Simulation summary

crystal	space group	system	theory	result
Ni2TiScC4	P4mm	-	DFT (r2SCAN)	magnetic moment 0.00 μB/atom
MnTiO4	I41md	-	r2SCAN+U	magnetic moment 0.00 μB/atom
SiAsO3F	Pnma	-	r2SCAN+rVV10	calculated band gap 5.09 eV
Re2V	P-3m1	nonmagnetic calculation	DFT (r2SCAN)	shear modulus 154 GPa; Young's modulus 401 GPa
LiBePO4	R3	-	DD-r2SCANH	calculated band gap 10.78 eV
Ni2CoV	I4/mmm	-	DFT (r2SCAN)	volume 11.0 Å³/atom
RhNiO3	R-3	-	r2SCAN+U	magnetic moment 0.20 μB/atom
Hf2MgSrO6	R3	-	PBE0	calculated band gap 6.91 eV